Computed values

r2SCAN meta-GGA gives an O atom (bonded to 1 In and 3 Zn at 1.90 to 2.20 Å) in low-density amorphous InGaZnO₄ (5.53 g/cm³) (defect-free, quenched sample 5) (remark: such values missed their lab check; a learned potential made the glass) a quadrupole coupling C_Q of ¹⁷O of 2.77 MHz and a field-gradient asymmetry η of 0.53.

optB88-vdW//r2SCAN+rVV10 gives bis(ethylcyclopentadienyl)ruthenium adsorbed on a full inhibitor layer of CF3COOH (bound by CF3COOH + NH2* → C2O2F3* + NH3; 3.4 per nm²), less one molecule per cell, on a-Si₃N₄ with an areal density of 4.3 per nm² for NH₂ and 4.3 per nm² for NH (1.16 nm² cell) (remark: not checked against measurements; one patch of a glass that a learned potential made; the slab has a lower form) a molecular adsorption energy (negative if bound) of -1.12 eV.

r2SCAN+rVV10 predicts that the etch step (*O)2SiF(OH) + HF(g) + H2O(g) → (*O)SiF2(OH) + *OH + H2O(g) (HF breaking the Si-O back bond, with H2O as the proton's relay) on a-SiO₂, surface OH number density = 4.1 per nm² (at a site where one Si atom starts bonded to F at 1.59, O at 1.59, O at 1.61, O at 1.63 Å, 1.45 nm² cell) (remark: not checked against measurements; one patch of a glass that a learned potential made; one site of one small amorphous model; the reference surface relaxed to a lower form; the surface is metastable, as it has a lower form) has a co-adsorption energy of both molecules before reaction (negative if bound) of -1.37 eV, a reaction energy (from the separated reactants to the separated products) of -0.42 eV, a reaction energy (from the separated reactants to the separated products, at the best site found) of -0.73 eV and a reaction energy (from the separated reactants to the adsorbed products, before desorption) of -1.14 eV.

DD-PBE0 on HSE06 geometries predicts that F_O in baddeleyite (zirconium dioxide) (charge 0, spin 1/2, on the O site with 3 Zr at a mean 2.09 Å, about C1 symmetry, nucleus: Zr with 7 O at 2.03 to 2.29 Å, 3.95 Å from the atom with the most spin) (remark: not checked against measurements) has a quadrupole coupling eQVzz/h of ⁹¹Zr of -27.6 MHz.

r2SCAN+rVV10 gives the reaction MoOF4 → MoOF3* + F* on Cu₂O(100) with 5.6×10¹⁴ cm⁻² bridging OH (copper native oxide model) (1.43 nm² cell) (remark: not checked against measurements) a reaction energy (from the separated reactants to the adsorbed products) of -1.08 eV.

r2SCAN meta-GGA predicts that an O atom (bonded to 2 In and 1 Ga; 3.79 Å from the defect) at interstitial H (charge -1; as a hydroxyl; nearest metals Ga at 2.4 Å, Ga at 2.4 Å, In at 2.6 Å, In at 2.6 Å and Ga at 3.0 Å) in a-In–Ga–Zn–O with cation ratio In:Ga:Zn = 1:3:2 (remark: such values missed their lab check; a learned potential made the glass; it may ionize in a larger cell; metals trap two of the electrons, and in HSE06 such forms are almost never as stable as charge +1) has a quadrupole coupling C_Q of ¹⁷O of 4.41 MHz and a field-gradient asymmetry η of 0.88.

HSE06 hybrid DFT gives Ar hopping between interstitial positions in zinc-blende silicon carbide (path: the lowest for long-range travel, charge 0) (remark: not checked against measurements) a lowest principal value of the saddle's elastic dipole less the ground state's orientation average (positive if it expands the crystal) of -12.4 eV, a middle principal value of the saddle's elastic dipole less the ground state's orientation average (positive if it expands the crystal) of 2.3 eV and a highest principal value of the saddle's elastic dipole less the ground state's orientation average (positive if it expands the crystal) of 23.3 eV.

r2SCAN + T-matrix and Boltzmann transport predicts that the oxygen monovacancy (V_O) in α-aluminum oxide (neutral, 1e20 defects/cm³, averaged over directions) (remark: this method missed its lab check; a lower structure may have been missed; this charge state may not be the stable one) has a lattice thermal conductivity at 300 K (free paths limited by boundaries to 20 nm) of 12.2 W/(m K), a lattice thermal conductivity at 300 K (free paths limited by boundaries to 100 nm) of 20.1 W/(m K) and a lattice thermal conductivity at 300 K (free paths limited by boundaries to 1000 nm) of 29.7 W/(m K).

r2SCAN on r2SCAN+rVV10 geometries gives a surface Ru atom (bonded to 9 Ru, and to 2 C and N of the adsorbate; 0.1 Å below the adsorbate-free surface's top heavy atom) beside intact adsorbed benzotriazole on bare Ru(0001) (coverage 0.99 per nm²) a Bader charge of Ru (ground state) of 0.10 e and a Bader charge of Ru (with the core hole, counting its charge) of -0.20 e.

HSE06 hybrid DFT gives an N dangling bond (backed by two Ga and one Al) with added H near the interface of SiO2 on the polar faces of Al0.25Ga0.75N (1.1 Å into the Al0.25Ga0.75N from interface 2, the N face, (000-1), of Al0.25Ga0.75N against SiO2) (remark: one site in one model; a lower structure may be missing; not checked against measurements) a passivation reaction energy (negative if exothermic) exchanging atoms with H2 molecules (Fermi level at mid-gap of Al0.25Ga0.75N) of -2.59 eV.

CCSD(T)//ωB97X-D3(BJ) gives the gas-phase ligand exchange InCp + AlH3 → InH + AlH2Cp (remark: not checked against measurements) a reaction enthalpy at 298 K of 100.7 kJ/mol.

r2SCAN with HSE06 band edges predicts that Au_Al in InAl₇N₈ in Cm, #8 (an ordered alloy, on the 4b site with 4 N neighbours at a mean 1.90 Å) (remark: a charge may not be stable) has a highest stable charge of 2 e.